DFT results

Crystal	Symmetry	System	Functional	Remark	Result
MgO<sub>2</sub>Zn	Pmc2<sub>1</sub>	substitutional rhenium on the zinc site, an ordered alloy	r2SCAN	this charge state isn't settled	distance from the Re atom to its nearest neighbour, O (charge +1) 1.91 Å; displacement of the Re atom from the lattice site (charge +1) 0.44 Å
Al<sub>2</sub>MgO<sub>4</sub> spinel	Fd-3m	substitutional rhenium on the aluminum site	HSE06	-	distance from the Re atom to its nearest neighbour, O (charge 0) 2.06 Å; displacement of the Re atom from the lattice site (charge 0) 0.00 Å; distance from the Re atom to its nearest neighbour, O (charge -1) 2.13 Å; displacement of the Re atom from the lattice site (charge -1) 0.01 Å; distance from the Re atom to its nearest neighbour, O (charge -2) 2.19 Å; displacement of the Re atom from the lattice site (charge -2) 0.18 Å
rhombohedral LiNbO<sub>3</sub>	R3c	substitutional rhenium on the niobium site	DD-RSH-CAM	-	distance from the Re atom to its nearest neighbour, O (charge +2) 1.74 Å; displacement of the Re atom from the lattice site (charge +2) 0.10 Å; distance from the Re atom to its nearest neighbour, O (charge +1) 1.73 Å; displacement of the Re atom from the lattice site (charge +1) 0.09 Å; distance from the Re atom to its nearest neighbour, O (charge 0) 1.84 Å; displacement of the Re atom from the lattice site (charge 0) 0.10 Å
O<sub>6</sub>Pb<sub>2</sub>TiZr	R3m	substitutional rhenium on the titanium site	r2SCAN	this charge state isn't settled	distance from the Re atom to its nearest neighbour, O (charge +3) 1.84 Å; displacement of the Re atom from the lattice site (charge +3) 0.08 Å; distance from the Re atom to its nearest neighbour, O (charge +2) 1.81 Å; displacement of the Re atom from the lattice site (charge +2) 0.08 Å; distance from the Re atom to its nearest neighbour, O (charge +1) 1.91 Å; displacement of the Re atom from the lattice site (charge +1) 0.07 Å